Simulation summary

Crystal; Space group; Case; Method; d_min(Er–P), q = 0 [Å]; Er displacement from the ideal lattice site, charge state 0 [Å]
InAl3P4; P-43m; Er on In's site, an ordered alloy; DD-RSH-CAM; 2.63; 0.02